Simulation summary

formula & symmetry & system & theory & remark & result & experiment \\
\hline
MnTe & F$\bar{4}$3m & - & PBEsol+SOC & - & magnetic moment 2.43 μ_B/atom & - \\
LiLaF$_4$ & P4/mmm & - & GGA-PBEsol & doubtful & orientationally averaged effective hole mass (harmonic average) 2.683 m₀ & - \\
BaCu2TiS4 & I222 & at 3 GPa & SCAN & - & effective mass of electrons 0.73 m₀ & - \\
PbPt$_7$ & Fm$\bar{3}$m & biaxial ε$_∥$ = +1%, (110) plane & GFN1-xTB (tight binding) & - & ΔE vs. the undeformed cell 0.881 meV atom⁻¹; average in-plane stress (tensile positive) 1.038 GPa & - \\
FeIn$_2$BiO$_6$ & R3 & - & GGA-PBEsol & not the ground state & E$_f$ -1.35 eV/atom & - \\
Pt$_2$K$_2$RbCsTe$_4$ & C2 & - & PET-OMat-S (machine-learned potential) & - & volume 36.1 Å³/atom & - \\
PbHgBa & P6$_3$/mmc & - & GGA-PBEsol & doubtful: it relaxed to a cell whose proportions differ from the given one's by over 8% & softest optical mode frequency at q = 0 (negative if unstable) -58.81 cm^-1 & - \\
FeLaCN & P4/nmm & - & OFR2 & - & volume 12.0 Å³/atom & - \\
corundum-type In$_2$O$_3$ & R$\bar{3}$c & - & WC & - & calculated electronic band gap 1.13 eV & band gap = 3.0 eV (corundum type, approximate) \\
RuF2Br2 & Cmmm & - & optB88-vdW & not the ground state & E$_f$ -1.45 eV/atom & - \\
TlNiS & C2/m & - & r²SCAN & - & volume 21.1 Å³/atom & - \\
Zn$_6$HgSe$_7$ & R3m & - & r2SCAN+SOC & - & orientationally averaged effective hole mass (harmonic average) 0.316 m₀ & - \\
Pd$_4$NiRu & Amm2 & - & vdW-DF2 & - & volume 16.0 Å³/atom & - \\
IrCo$_4$Ti & F$\bar{4}$3m & - & MACE-MPA-0 (machine-learned potential) & - & volume 12.3 Å³/atom & - \\
Ca$_2$Cs$_2$PAs & P4mm & - & MGGAC & - & energy at which optical absorption first reaches 10 per micrometre 3.114 eV; reflectance at 589 nm 18.31 %; optical constant n at 589 nm 2.496; k at 589 nm 0.000; optical constant n at 193 nm 1.012; k at 193 nm 1.370 & - \\
MgSiBi$_2$ & P4/mmm & - & rSCAN & doubtful: it includes the strain energy of another functional's geometry & E$_f$ 0.36 eV/atom & - \\
Cu$_2$GeSeS$_2$ & Cc & - & HSE & - & volume 19.6 Å³/atom & - \\
IrZr$_6$Se$_2$ & P$\bar{6}$2m & - & r²SCAN & - & volume 20.1 Å³/atom & - \\
PdNiZr$_4$Ge$_2$Si$_2$ & Cm & - & r2SCAN+rVV10 & - & electronic DOS in a window of about ±0.2 eV centered on the Fermi energy 0.456 states/eV per atom & - \\
Rh$_2$USi$_2$ & Fmmm & biaxial ε$_∥$ = +2.25%, (110) plane & TM & - & magnetic moment 0.00 μ_B/atom & - \\
HgN$_6$ & P2$_1$/c & - & PET-OMat-S+D3(BJ) (machine-learned potential) & - & volume 17.1 Å³/atom & - \\
AlFeSc$_2$C & P4/mmm & under an applied pressure of 9 GPa & r²SCAN & - & volume 14.1 Å³/atom & - \\
Sc$_2$Sn$_3$Se$_6$ & P$\bar{3}$1m & - & GGA-PBEsol & - & E$_f$ -0.95 eV/atom & - \\
Co4Zn3Sn & I4/mmm & on the lattice of Rh4Zn3Sn & DFT-LDA & - & calculated electronic band gap 0.00 eV & - \\
Al$_4$CuNi$_3$ & P2/m & - & r²SCAN & - & E$_f$ -0.51 eV/atom & - \\
MnNi6Hg & P-6m2 & - & r²SCAN & - & calculated electronic band gap 0.00 eV & - \\
ordered Mg$_{0.25}$Zn$_{0.75}$Se & P3m1 & at the lattice parameters of MgZn$_3$S$_4$ & GGA-PBEsol & - & nearest-neighbor distance averaged over all atoms 2.338 angstrom; average distance from the Se site to its 4 nearest neighbors 2.352 angstrom & - \\
Al$_2$In$_2$P$_3$Sb & R3m & under biaxial strain of -3% in the (11$\bar{2}$0) plane, other dimensions fixed & HSE & - & electronic DOS in a window of about ±0.2 eV centered on the Fermi energy 0.034 states/eV per atom & - \\
SnMgSSe & - & sheet & r²SCAN & - & orientationally averaged effective hole mass (harmonic average) 1.703 m₀ & - \\
WPbF$_6$ & R$\bar{3}$ & - & r²SCAN & doubtful: it includes the strain energy of another functional's geometry & E$_f$ -2.42 eV/atom & - \\
Sr2AgMg & P21/m & - & HSE & - & volume 36.5 Å³/atom & - \\
W$_2$ZnY$_2$Pb$_2$O$_{12}$ & R$\bar{3}$ & biaxial ε$_∥$ = -0.5%, (0001) plane & r²SCAN & - & lattice parameter a 5.571 angstrom; cell parameter along the c axis 26.69 angstrom; ρ 8.454 g/cm^3; nearest-neighbor distance averaged over all atoms 2.029 angstrom; smallest first-neighbour distance of lead 2.515 angstrom; maximum distance from Pb to its first-shell neighbors 2.552 angstrom & - \\